- Ti2PtNiSn2 (R3m, rhombohedral): DFT (PBE) density 8.611 g/cm³, mean distance to the nearest neighbour 2.592 Å, lattice constant a 4.307 Å, lattice constant c 21.14 Å, mean distance from the Ti site to its first shell of neighbours 2.790 Å
- In2AlNSb2 (Cm, monoclinic): SevenNet-0 (machine-learned potential) (remark: doubtful: it relaxed to a cell whose proportions differ from the given one's by over 8%) lowest optical phonon at the zone centre (negative if imaginary) 34.39 cm⁻¹